compound	space group	system	method	remark	WF [eV]
(110) orthorhombic GaAu surface	Pnma	thickness t = 9.3 Å	r2SCAN+SOC	-	4.4
HfCo4As2	P42/mnm	(100) surface, 3.5 Å film	HSE06	doubtful	4.7
(100) tetragonal CoTa₄Si surface	I422	thickness t = 6.1 Å	HISS+SOC	-	3.4
Mo₆Ta₆S₁₁NSe₁₂	-	freestanding sheet	LDA	doubtful	6.1
VZrSb	-	(100)-oriented slab, roughly 8 angstroms thick, using the ordered phase's crystallographic axes	vdW-DF-C09	-	4.0
(010) monoclinic Sn₄Cu₂Ni surface	C2/m	thickness t = 6.2 Å	vdW-DF2	-	4.3
(110) cubic MoV surface	Fd3̄m	thickness t = 4.3 Å	HSE06	-	4.6
(112̄0) trigonal Co₂Rh₃Ru surface	P3m1	thickness t = 4.0 Å	HISS	-	4.5